DFT results

- O(2×2)/Ru(0001) surface with hcp-site O at 1/4 ML coverage, surface Ru atom (bonded to H and 9 Ru; 1.2 Å below the adsorbate-free surface's top heavy atom) beside the adsorbed product of the step Hf(NMe2)4 → Hf(NMe2)3* + NMe2*, θ = 0.99 nm⁻²: r²SCAN+rVV10 (remark: the product may have lower forms) bond length Ru-H 2.00 Å, shortest bond length Ru-Ru 2.54 Å, longest bond length Ru-Ru 2.73 Å
- a-HfO2 with an OH site density of 6.7 sites/nm², reaction [C6H6N]* + Hf(MeCp)2Me(OMe) → Me* + [C6H6N]Hf(MeCp)2(OMe) (Hf(MeCp)2Me(OMe) = methoxo(methyl)bis(methylcyclopentadienyl)hafnium) at a full inhibitor layer of aniline (bound by aniline + OH* → C6H6N* + H2O; 4.2 per nm²), less one molecule per cell,, slab cell with a surface area of 1.19 nm²: rev-vdW-DF2//r²SCAN+rVV10 (remark: not checked against measurements; one patch of a glass that a learned potential made) transition-state energy (relative to the separated reactants) 1.64 eV, activation barrier (from the adsorbed state) 2.37 eV, reaction energy (from the separated reactants to the adsorbed products) -0.24 eV, reaction energy (from the separated reactants to the separated products) 0.64 eV
- near-interfacial V_O in an amorphous Al2O3/InGaZnO4 bilayer, both layers amorphous, 2.4 Å into the amorphous InGaZnO4 from interface 1, total charge +1, reaction: H in the O vacancy → the vacancy + H on a nearby anion: HSE06 (remark: one path at one site in one model; the products have a lower arrangement; not checked against measurements) reverse barrier 1.17 eV
- amorphous Si3N4 with 4.3 NH2 and 4.3 NH per nm², Cl atom (bonded to Si; accepting an H bond from N) of intact adsorbed SiH2Cl2, coverage 0.86 per nm²: HSE06 ΔSCF on r²SCAN+rVV10 geometries (remark: its lab check passed, but had no case like this; one small patch, and a learned potential made the glass; the surface is metastable, as it has a lower form) core-level Cl 2p3/2 binding energy (from the vacuum level of the adsorbate-free surface, calibrated to one measured line) 202.48 eV
- diamond cubic Si, complex formed by a substitutional palladium dopant and hydrogen at an interstitial site (Pd_Si–H_i), spin magnetic moments of 0 and 1 μB in charge states +1 and 0, respectively: HISS (remark: such values missed their lab check) vertical emission energy if radiative (electron capture at charge +1) 0.73 eV, vertical photoionization energy (electron release from charge 0) 0.99 eV, vertical emission energy if radiative (hole capture at charge 0) 0.43 eV, vertical photoionization energy (hole release from charge +1) 0.69 eV
- amorphous InGaZnO4 (cooled at 270 K/ps), O atom (bonded to 2 In and 2 Zn at 1.98 to 2.25 Å), defect-free, quenched sample 6: HSE06 on r²SCAN geometries (remark: such values missed their lab check; a learned potential made the glass) quadrupole coupling C_Q of ¹⁷O -2.53 MHz
- the aqueous equilibrium [Hf(H2O)8]⁴⁺ ⇌ [Hf(OH)(H2O)7]³⁺ + H⁺: DLPNO-CCSD(T)/CBS//B3LYP-D4 plus ωB97M-V/SMD solvation with no outer waters and a literature proton hydration energy (remark: the same calculation in ωB97M-V/SMD missed its lab check; the method's mean absolute error on like measurements is 4.4 log units) pKa at 25 °C -7.9
- second intermediate in the aqueous cleavage of the V-O bond of VO(OH)2-OVO(OH)2 (a cluster model of V2O5) by F⁻, 3 further explicit waters, etchant at 1 mol/L, a path on which the metal first binds the new group; at this point: with the bond whole and a new group other than water on the metal: ωB97M-V/SMD//B3LYP-D4 V-O Wiberg bond order (bond to the leaving group) 0.58, intrinsic atomic orbital charge on the central V 1.48 e, intrinsic atomic orbital charge on the leaving O -0.80 e, V-F Wiberg bond order (new bond) 0.65
- P42/nmc tetragonal modification of Hf0.75Zr0.25O2, zero pressure, one Hf24Zr8O64 SQS: PBEsol (remark: the same calculation in r2SCAN+rVV10 missed its lab check; functionals disagree widely) mean static permittivity (at fixed strain) 72.9, lowest principal static permittivity (at fixed strain) 18.4, middle principal static permittivity (at fixed strain) 98.2, highest principal static permittivity (at fixed strain) 102.2
- the gas-phase ion-pair formation e⁻ + CHFCl → CFCl⁺ + H⁻ + e⁻: ωB97M-V//ωB97X-D3(BJ) (remark: not checked against measurements) thermochemical threshold energy at 0 K 12.52 eV
- the gas-phase dissociation W(CO)5(NCMe) → W(CO)4(NCMe) + CO, NCMe: acetonitrile: ωB97M-V//ωB97X-D3(BJ) (remark: not checked against measurements) bond dissociation energy at 0 K 1.74 eV
- α-cristobalite SiO2(101) surface with a coverage of 4.9 F/nm², etch step (*O)SiF3 + CF4(g) → *OCF3 + SiF4(g) (CF4 breaking the last Si-O back bond; once the site has reacted with 2 HF), 1.63 nm² slab model: rev-vdW-DF2//r²SCAN+rVV10 (remark: not checked against measurements) adsorption energy before reaction (negative if bound) -0.13 eV, reaction energy (from the separated reactants to the separated products) -0.08 eV, reaction energy (from the separated reactants to the adsorbed products, before desorption) -0.22 eV, desorption energy of the gaseous product 0.14 eV
- pristine NiSi(010) (Pnma, b < a, c), etch step SF6(g) → 2 F (each on 1 Si) + SF4 (on 1 Ni), where the SF4 is held only through its F, with no bond from its S to the surface (SF6 breaking its S-F bond), A = 1.13 nm² per surface cell: transition-state theory on r²SCAN+rVV10 (remark: not checked against measurements; a structure isn't fully relaxed; the surface is metastable, as it has a lower form) log10 of the rate of crossing the barrier in s⁻¹ (from the gas at 1 Torr, per free site, 25 °C) 1.7, log10 of the rate of crossing the barrier in s⁻¹ (from the gas at 1 Torr, per free site, 250 °C) 2.7, log10 of the rate of crossing the barrier in s⁻¹ (from the gas at 1 Torr, per free site, 600 °C) 3.4, log10 of the rate constant of crossing the barrier in s⁻¹ (from the adsorbed state, 25 °C) 8.3, log10 of the rate constant of crossing the barrier in s⁻¹ (from the adsorbed state, 250 °C) 10.6, log10 of the rate constant of crossing the barrier in s⁻¹ (from the adsorbed state, 600 °C) 11.9
- dissociation step SiCl3OH(a) → SiCl3(a) + OH(a) on the Si-terminated (10-11) slab of hexagonal MoSi2: harmonic transition-state theory on RPBE//rev-vdW-DF2 log10 of the backward rate constant in s⁻¹ (300 °C, per site at unit coverages) 4.3, log10 of the reaction probability per collision from the gas (300 °C) -15.1
- H2O2* → 2 OH* on Ir(111): rev-vdW-DF2 (remark: this method missed its lab check) activation barrier from the adsorbed reactant 0.07 eV, energy of the transition state relative to the gas-phase reactant -0.59 eV
- ZnCl2 bulk in Pna21, etch reaction ZnCl2(s) + 2 CH4(g) → Zn(CH3)2(g) + 2 HCl(g): ωB97M-V//r²SCAN+rVV10 (remark: only r2SCAN+rVV10 has a lab check's verdict) overall reaction energy per atom removed 4.62 eV